compound & space group & case & theory & remark & result \\
\hline
Ti2Ru3 & I4/mmm & - & WC & - & density of states within about 0.2 eV of the Fermi energy 0.805 states/eV per atom \\
AgNi2InSb & P3m1 & in the CoNi2InSb lattice & MS-PBEl & - & density of states within about 0.2 eV of the Fermi energy 0.326 states/eV per atom \\
VNi5 & C2/m & - & optB86b-vdW & - & density of states within about 0.2 eV of the Fermi energy 1.040 states/eV per atom \\
C15 Laves phase TaV2 & - & uniaxial [110] strain of -3% & HISS & - & density of states within about 0.2 eV of the Fermi energy 0.842 states/eV per atom; strain energy per atom 1.205 meV per atom; σ_uniaxial (tensile > 0) -2.313 GPa \\
TiAl2 & P6/mmm & - & PBEsol+SOC & - & density of states within about 0.2 eV of the Fermi energy 1.028 states/eV per atom \\
Pd2Cu & I4/mmm & - & PBEsol & - & density of states within about 0.2 eV of the Fermi energy 1.223 states/eV per atom; mean Fermi velocity ⟨v_F⟩ 3.109 10⁵ m/s; ħω_p (directional average) 6.166 eV; ω_p (basal plane) 6.423 eV; Drude plasma frequency for light polarized along c 5.616 eV; direction-averaged ρλ 7.266 10⁻¹⁶ Ω m² \\
TiMoS3Se & P3m1 & uniaxial [11-20] strain of +1.5% & GFN1-xTB (tight binding) & doubtful: it relaxed to a cell whose proportions differ from the given one's by over 8% & density of states within about 0.2 eV of the Fermi energy 0.692 states/eV per atom; strain energy per atom 1.469 meV per atom; σ_uniaxial (tensile > 0) 1.684 GPa \\
CdNi2Ga & P4/mmm & - & LDA & - & density of states within about 0.2 eV of the Fermi energy 0.537 states/eV per atom; mean Fermi velocity ⟨v_F⟩ 5.322 10⁵ m/s \\
NiCo2Sn2 & P3m1 & - & LDA & - & density of states within about 0.2 eV of the Fermi energy 0.925 states/eV per atom \\
LaYPt2 & Amm2 & (001) plane strained biaxially by +0.8% & r2SCAN+SOC & - & density of states within about 0.2 eV of the Fermi energy 0.641 states/eV per atom; mean Fermi velocity ⟨v_F⟩ 4.614 10⁵ m/s; strain energy per atom 1.146 meV per atom; avg. in-plane stress (+ = tension) 0.982 GPa \\
SrTi2C2 & I4/mmm & - & HISS & - & density of states within about 0.2 eV of the Fermi energy 0.274 states/eV per atom \\
CrNi5 & Cmmm & - & HISS & - & density of states within about 0.2 eV of the Fermi energy 0.290 states/eV per atom; near-E_F spin polarization -22.96 %; max. atomic spin moment m_s 3.914 μB \\
delta-AuSn & P63/mmc & -1.2% biaxial strain in the (0001) plane & r2SCAN & - & density of states within about 0.2 eV of the Fermi energy 0.319 states/eV per atom; mean Fermi velocity ⟨v_F⟩ 11.95 10⁵ m/s; strain energy per atom 3.407 meV per atom; avg. in-plane stress (+ = tension) -1.965 GPa \\
Li2AuAs & P63/mmc & - & HSEsol & - & density of states within about 0.2 eV of the Fermi energy 0.065 states/eV per atom \\
Sc2Ni2GeSi & P-6m2 & - & PBEsol+U & doubtful & density of states within about 0.2 eV of the Fermi energy 0.469 states/eV per atom \\
RuO2 & P42/mnm & - & r2SCAN & - & density of states within about 0.2 eV of the Fermi energy 0.506 states/eV per atom \\
YCu4Ag & F-43m & - & r2SCAN & - & density of states within about 0.2 eV of the Fermi energy 0.580 states/eV per atom; ħω_p (directional average) 3.493 eV; direction-averaged ρλ 15.20 10⁻¹⁶ Ω m² \\
YPO2F2 & P-4m2 & - & HSE06 & - & density of states within about 0.2 eV of the Fermi energy 0.091 states/eV per atom \\
MnRh2Al3 & P4/mmm & (001) plane strained biaxially by -1.5% & PBEsol+SOC & - & density of states within about 0.2 eV of the Fermi energy 0.317 states/eV per atom; max. atomic spin moment m_s 2.337 μB; largest absolute orbital contribution to an atom's magnetic moment 0.033 μB \\
NiPdGaAl & F-43m & - & PBEsol & - & density of states within about 0.2 eV of the Fermi energy 0.378 states/eV per atom; mean Fermi velocity ⟨v_F⟩ 8.351 10⁵ m/s; polycrystalline shear modulus in the Voigt-Reuss-Hill approximation 41.85 GPa; aggregate Young's modulus Y (VRH) 116.1 GPa; elastic tensor component C11 190.5 GPa; elastic tensor component C12 161.5 GPa \\
InScCu2O2Te2 & P4mm & - & HSEsol & - & density of states within about 0.2 eV of the Fermi energy 0.195 states/eV per atom \\
CsCdBi & P4/nmm & shear strain of +3.6% between the [100] and [001] directions & LDA & - & density of states within about 0.2 eV of the Fermi energy 0.116 states/eV per atom; strain energy per atom 0.672 meV per atom; shear stress 0.179 GPa \\
Zr2Si & I4/mcm & - & MS0 & - & density of states within about 0.2 eV of the Fermi energy 0.497 states/eV per atom \\
PdCuZn4 & C2/m & - & r2SCAN+D3(BJ)-ATM & - & density of states within about 0.2 eV of the Fermi energy 0.260 states/eV per atom \\